Calculated properties

CdF2(s) (space group Fm-3m), etch reaction CdF2(s) + 2 HCl(g) → CdCl2(g) + 2 HF(g) by r²SCAN+rVV10 → overall reaction energy per atom removed 1.65 eV
6-atom Fe cluster on the Cu(100) surface by r²SCAN+rVV10 (remark: this method missed its lab check; reactions weren't searched for, so a lower one may exist) → energy of a form that breaks surface bonds, relative to the lowest intact form -0.20 eV
amorphous In-Ga oxide (In:Ga = 1:2), O atom (bonded to 1 In and 2 Ga; 2.92 Å from the defect) at an O vacancy (charge +2; the missing O was bonded to 2 In and 1 Ga; nearest metals Ga at 2.2 Å, In at 2.5 Å, Ga at 2.5 Å, In at 2.9 Å and In at 3.5 Å) by r²SCAN (remark: such values missed their lab check; a learned potential made the glass) → quadrupole coupling C_Q of ¹⁷O 5.95 MHz, field-gradient asymmetry η 0.68
bixbyite Y2O3, Zr_Y-V_O, charge +1, on the Y site with 6 O at 2.25 to 2.33 Å, atom: O with 1 Zr at 2.08 Å and 3 Y at 2.33 to 2.39 Å, 2.1 Å from the defect by HSE06 ΔSCF on r²SCAN geometries (remark: such values missed their lab check) → core-level O 1s binding-energy shift (relative to the perfect crystal) 0.58 eV
amorphous form of Ga2O3, Ga atom (bonded to 4 O; 2.46 Å from the defect) at interstitial H (charge +1; as a hydroxyl; nearest metals Ga at 2.4 Å, Ga at 2.5 Å, Ga at 2.5 Å, Ga at 2.6 Å and Ga at 3.0 Å) by r²SCAN (remark: such values missed their lab check; a learned potential made the glass) → quadrupole coupling C_Q of ⁷¹Ga -7.5 MHz, field-gradient asymmetry η 0.34
tetragonal Hf0.5Zr0.5O2:Si,Ce (P42/nmc, 3.12% Si and 3.12% Ce relative to all cations), stress-free, one quasi-random Hf15Zr15SiCeO64 cell by LDA (remark: not checked against measurements; the tetragonal cell is distorted, and is tetragonal only on average) → mean optical permittivity 5.38
bare CoSi2(111), ending in a Si-Co-Si trilayer, ordered monolayer of the carboxylic acid C7H6O2 (R-COOH → RCOO* + ½ H2, R = phenyl), 4.1 molecules per nm², 2 per cell by r²SCAN+rVV10 on rev-vdW-DF2 geometries (remark: this kind of calculation missed its lab check; such changes were mostly too negative) → change in work function on coating -2.86 eV
non-crystalline Al2O3 with OH, rearranged, then with added HCl at an areal density of 0.9 nm⁻², recoil ejection of AlCl from the surface, kick along the outward normal to the group fragment of 1 Al and 1 Cl as a whole, which has 4 Al-O bonds to the surface and whose Al lies 2.50 Å below the highest atom, 1.11 nm² cell at 0 K, one trajectory after a recoil of 20.39 eV by r²SCAN molecular dynamics (remark: a learned potential made the glass) → magnetic moment within the fragment of 1 Al and 1 Cl's atomic spheres (at 6.83 fs) 0.00 μB, magnetic moment within the fragment of 1 Al and 1 Cl's atomic spheres (at 13.87 fs) 0.00 μB, magnetic moment within the fragment of 1 Al and 1 Cl's atomic spheres (at 21.32 fs) 0.00 μB, magnetic moment within the fragment of 1 Al and 1 Cl's atomic spheres (at 30.93 fs) 0.00 μB, magnetic moment within the fragment of 1 Al and 1 Cl's atomic spheres (at 41.42 fs) 0.51 μB, magnetic moment within the fragment of 1 Al and 1 Cl's atomic spheres (at 53.42 fs) 0.48 μB
polar orthorhombic HfO2 (space group Pca2_1), Sc_Hf-H_i, charge -1, spin 1/2, about C1 symmetry, nucleus: Hf with 7 O at 2.05 to 2.30 Å and 1 H at 2.32 Å, 2.32 Å from the atom with the most spin by PBEsol on HSE06 geometries (remark: hardly checked against measurements for such a metal; this charge is never the stable one; the electron may be partly the host's own; the orbital term is left out, and may be large; the isotropic part lacks core polarization) → isotropic ¹⁷⁷Hf hyperfine coupling a -4.39 MHz, axial ¹⁷⁷Hf hyperfine coupling b (A∥ = a + 2b) 3.35 MHz
InGaZnO4 (space group P2/m), W on Ga's site, Ga and Zn ordered in rows, charge +2, spin 1/2, about Cs symmetry, nucleus: Zn with 4 O at 1.92 to 2.06 Å, 3.3 Å from the atom with the most spin, mean of 2 alike by r²SCAN on HSE06 geometries (remark: sensitive to the k-mesh) → quadrupole coupling eQVzz/h of ⁶⁷Zn 14.1 MHz, net spin on the atom (in its Voronoi cell) 0.001 electrons
GaSb (space group F-43m), Ga-site Cd at the 90° Sb-core Shockley partial, Burgers vector 1/6⟨112⟩, line along ⟨110⟩, glide plane (111), core structure: glide set, with the double-period reconstruction, one defect per 17.3 Å of line by HSE06 on r²SCAN geometries (remark: the same calculation in r2SCAN missed its lab check in Si; includes the potential of a charged line, which depends on the cell; an electronic state is unsure) → binding energy to the dislocation (positive if they attract, Fermi level 0.1 eV above the valence band) 0.62 eV, binding energy to the dislocation (positive if they attract, Fermi level 0.58 eV above the valence band) 0.62 eV
single C atom inserted into amorphous Ru70Ta30, in one cell, at the highest saddle of the easiest endless path, with nearby atoms Ru 1.92, Ru 2.03, Ta 2.07, Ta 2.17 Å away by r²SCAN (remark: a learned potential made the glass) → Bader charge of C -1.11 e, rough partial volume of C 7.7 Å³, largest displacement of a host atom (one of Ta) 0.64 Å
gaseous V(NtBu)Br3, name: tribromo(tert-butylimido)vanadium by ωB97M-V//ωB97X-D3(BJ) (remark: not checked against measurements) → adiabatic ionization energy 9.51 eV
elementary step cyclo[C(CH2CH2)CHCHCHCH]* → cyclo[C(CHCH2)CHCHCHCH]* + H* on the Al/Ru-terminated RuAl(110) surface by r²SCAN+rVV10//rev-vdW-DF2 (remark: the same calculation in rev-vdW-DF2 missed its lab check; the slab's lower magnetic state isn't used) → activation barrier from the adsorbed reactant 0.17 eV
H-transfer step from adsorbed CH2N(CH2)CH2 to the Pt(111) surface, CH2N(CH2)CH2* → CH2N(CH)CH2* + H* by harmonic transition-state theory on rev-vdW-DF2 (remark: this method missed its lab check on barriers) → log10 of the forward rate constant in s⁻¹ (200 °C) -2.4, log10 of the forward rate constant in s⁻¹ (300 °C) 0.4, log10 of the forward rate constant in s⁻¹ (400 °C) 2.3, log10 of the backward rate constant in s⁻¹ (300 °C, per site at unit coverages) 6.6
thermal ALD of W on W(110) from W(CH3)6, then CH3CH2I, then H2, doses: 10 Pa for 2 s then 100 Pa for 10 s then 100 Pa for 10 s, with 5 s purges by a mean-field microkinetic model on r²SCAN+rVV10//rev-vdW-DF2 (worse than guessing on published processes) (remark: this model missed its lab check; the model has no sink for the precursor's carbon, so any that stays limits growth; saturation is unsure, as dense layers rebuild the surface; no growth of W, with solid WC favoured; that may be false, as this functional puts deposition too far uphill) → net W growth per cycle (200 °C) 0.00 atoms/nm², net W growth per cycle (300 °C) 0.00 atoms/nm², net W growth per cycle (400 °C) 0.00 atoms/nm²
Pb2ZrTiO6 (space group R3m), Au on Ti's site by r²SCAN → distance from the Au atom to its nearest neighbour, O (charge 0) 2.00 Å, displacement of the Au atom from the lattice site (charge 0) 0.11 Å, distance from the Au atom to its nearest neighbour, O (charge -1) 2.00 Å, displacement of the Au atom from the lattice site (charge -1) 0.08 Å, distance from the Au atom to its nearest neighbour, O (charge -3) 2.00 Å, displacement of the Au atom from the lattice site (charge -3) 1.05 Å
intergranular diffusion of P along the Σ5 (210)[001] symmetrical tilt boundary in fcc Rh by PBEsol (remark: the same calculation in r2SCAN missed its lab check) → segregation energy from its most stable site in bulk Rh (negative if bound) -1.89 eV
H at an interstitial site in amorphous In-Sn-Zn oxide (In:Sn:Zn = 1:1:1 at. ratio), 150-atom sample no. 3 by DD-PBE0 (remark: a learned potential made the glass; not checked against measurements) → transition level below conduction band (+1/-1, between each charge's most stable site, counting only the hydride at -1) -0.80 eV, transition level below conduction band (+1/-1, between each charge's most stable site) -0.08 eV
CH3CH2CHC* dissociating to CH3CHCHC* + H* on Al/Cu-terminated η2-CuAl(001) (b < c < a) by rev-vdW-DF2 (remark: this method missed its lab check) → activation barrier from the adsorbed reactant 1.07 eV
Ta diffusing along a symmetric Σ5 (310)[001] tilt boundary in BCC molybdenum by r²SCAN (remark: this method missed its lab check; may depend on the cell's width) → activation energy including any defect formation (along [001]) 3.27 eV, activation energy in the easiest direction minus the bulk's -1.22 eV, activation energy in the easiest direction minus the bulk's, plus the segregation energy -1.20 eV
polar orthorhombic (Pca21) HfO2 with Gd on 6.25% of the cation sites and compensating vacancies on 1.56% of the O sites, (111) film at +2% biaxial strain, one quasi-random Hf30Gd2O63 cell by r²SCAN+rVV10 → effective coordination number of Hf 6.6
Ti(NMe2)4 adsorbed on Si(111), with one Cl on each top Si atom, coverage 0.87 per nm², intact by HSE06-D3//r²SCAN+rVV10 (remark: not checked against measurements; the gap nearly closes, so it's sensitive to the cell and method) → adsorption energy (negative if bound) -0.61 eV
N diffusion in bulk hcp Ti by PBEsol (remark: the same calculation in r2SCAN missed its lab check) → energy of the substitutional N above the most stable state of N there 2.77 eV, energy of the interstitial N above the most stable state of N there 0.00 eV